Calculated properties

compound; system; functional; remark; step-edge formation energy per repeat (Δμ at the centre of the window between the elemental limits) [meV]; step energy per unit length at chemical potentials midway between the pure-element limits [meV/Å]; step formation energy per period in the Co-rich limit (μ_Co of pure Co) [meV]; step formation energy per period in the Si-rich limit (μ_Si of pure Si) [meV]
cobalt disilicide; B-steps, running along a close-packed direction with triangular microfacets, on the (111) surface, fluorite structure, unreconstructed, terrace ending in a whole Si-Co-Si layer, one layer high, from the vicinal (221) surface with terraces 10.8 Å wide, third lowest-energy edge termination in PBEsol at midway chemical potentials, whose least coordinated atom is Co with 4 neighbours, with 1 fewer Si atom per period than the crystal and its terraces would have; r²SCAN+rVV10 on rescaled PBEsol geometries; "this method missed its lab check; run without spin, though a magnetic state lies lower"; 1564; 416.7; 1239; 1888